Simulation summary

* BeCN2 (Pc): r2SCAN+rVV10 formation energy -0.63 eV/atom